DFT results

spin-polarised G0W0 from r2SCAN (with PBE+U's spin-orbit coupling added) predicts that Li2MnCrO4 in C2/m (start: r²SCAN) has a r2SCAN+G0W0 band gap with SOC of 2.37 eV, an exchange splitting of the conduction band edge from G0W0 on top of r2SCAN including spin-orbit coupling of 0.00 eV and a r2SCAN+G0W0+SOC separation between the conduction band edge and the lowest unoccupied d state of 0.00 eV.
spin-polarised G0W0 from r2SCAN (with PBE+U's spin-orbit coupling added) gives Fe₂CaSrO₄ in I-42m, no. 121 (start: r²SCAN) a r2SCAN+G0W0 band gap with SOC of 1.48 eV, an exchange splitting of the conduction band edge from G0W0 on top of r2SCAN including spin-orbit coupling of 0.00 eV and a r2SCAN+G0W0+SOC separation between the conduction band edge and the lowest unoccupied d state of 1.15 eV.
spin-polarised G0W0 from r2SCAN (with PBE+U's spin-orbit coupling added) predicts that γ-MnO₂ in C2/m, no. 12 (start: r²SCAN) has a r2SCAN+G0W0 band gap with SOC of 1.53 eV, an exchange splitting of the conduction band edge from G0W0 on top of r2SCAN including spin-orbit coupling of 0.21 eV and a r2SCAN+G0W0+SOC separation between the conduction band edge and the lowest unoccupied d state of 0.00 eV.
spin-polarised G0W0 from r2SCAN (with PBEsol+U's spin-orbit coupling added) gives MnB2O4 in C2/c (start: r²SCAN) a r2SCAN+G0W0 band gap with SOC of 7.09 eV, an exchange splitting of the conduction band edge from G0W0 on top of r2SCAN including spin-orbit coupling of 0.00 eV and a r2SCAN+G0W0+SOC separation between the conduction band edge and the lowest unoccupied d state of 0.00 eV.